Formula  Symmetry  Theory  Remark  Mean atomic volume [Å^3/atom]
monoclinic ordered Zr0.5Ti0.5O2  P21/m  RPBE  doubtful: it relaxed to a cell whose proportions differ from the given one's by over 8%  12